First-principles data

With DFT-HSE06, we obtain for C1 Mn6 O2 in P-31m (at p = 10 GPa) (remark: doubtful) a cell volume per atom of 12.5 Å3/atom.
With PBEsol+DMFT, we obtain for In4 Ni2 Pt1 in R-3m (ε_[0001] = -1.5%, uniaxial) a maximum dynamically screened moment of a d shell in the paramagnetic state of 0.062 μB, a maximum instantaneous local moment of a d shell of 0.964 μB and a quasiparticle mass renormalisation of 1.169.
With DFT-HSE06, we obtain for Cd2 O1 Se1 in P-4m2 a formation energy of -0.82 eV/atom.
Calculations on Cu1 P2 Zr1 in P4/nmm with DFT-PBEsol yield a cell volume per atom of 14.6 Å3/atom.